Computed values

r²SCAN+U run on calcium molybdenum oxide (Ca6MoO8) (Fm-3m) finished: calculated least direct gap = 1.64 eV
DFT (r2SCAN) run on chalcopyrite BeSnAs2 (I-42d), (110) slab (remark: on (110), next to As and Sn) finished: barrier to splitting gaseous H2 in r2SCAN = 0.361 eV, energy of H2's fragments side by side in r2SCAN = -0.84 eV, transition-state energy for splitting H2 in r2SCAN = 0.36 eV
DFT (r2SCAN) run on LaSi2P6 (Cmc21) finished: bulk modulus = 65 GPa
DFT (r2SCAN) run on LiNbO3 (Pnma) finished: net magnetic moment = 0.00 μB per atom
DFT (r2SCAN) run on calcium magnesium phosphide (CaMg2P2) (P-3m1) finished: volume = 21.5 Å³ per atom
DFT (r2SCAN) run on ordered PdSe0.5S0.5 (P-4m2) finished: density = 6.62 g/cm³, energy above competing phases = 35 meV/atom, cohesive energy = 3.82 eV/atom, states at Fermi level = 0.15 per eV per atom
r²SCAN+rVV10 run on cesium thulium mercury sulfide (CsTmHgS3) (Cmcm), (010) slab, atoms: as cut (remark: 4f levels left out) finished: semilocal ionisation energy = 2.85 eV, semilocal electron affinity = 0.41 eV
RPBE run on NiAs-type niobium monosulfide, (10-10) slab finished: adsorption energy of N by RPBE = -0.27 eV